orthorhombic SiNBr in No. 29 by rev-vdW-DF2 → crystal density 3.54 g cm⁻³, E_compound − E_competing phases 8 meV/atom